Calculated properties

r2SCAN+rVV10 gives SrCa2Se3 (Immm) a hole mass (along b) of 0.69 m_e, a hole mass (along a) of 0.81 m_e and a hole mass (along c) of 0.82 m_e. r2SCAN+rVV10 gives triclinic LiCl2 (lithium chloride) (#2) a hole mass (at 21° from [110]) of 1.0 m_e, a hole mass (at 10° from c) of 2.0 m_e and a hole mass (at 5° from [1−10]) of 26 m_e. r2SCAN+U gives orthorhombic BaNi2In8O15 (barium nickel indium oxide) (#36) a hole mass (along b) of 15 m_e, a hole mass (along c) of 17 m_e and a hole mass (along a) of 18 m_e. r2SCAN+rVV10 predicts that NaLi2NpI6 (R3) has a hole mass (in the ab plane) of 18 m_e and a hole mass (along c) of 3.7 m_e. r2SCAN+rVV10 gives triclinic C20H15OPS2 (#2) a hole mass (along b) of 2.1 m_e. r2SCAN gives rhombohedral Ba2CrTaS6 (barium chromium tantalum sulfide) (#166) a hole mass (in the ab plane) of 0.59 m_e and a hole mass (along c) of 1.2 m_e. r2SCAN+U+rVV10 gives tetragonal VRb2Cl5F (#107) a hole mass (in the ab plane) of 9.6 m_e and a hole mass (along c) of 32 m_e. r2SCAN+rVV10 gives Sr5GeSb2 (Pnma) a hole mass (along a) of 0.92 m_e, a hole mass (along b) of 2.6 m_e and a hole mass (along c) of 3.2 m_e.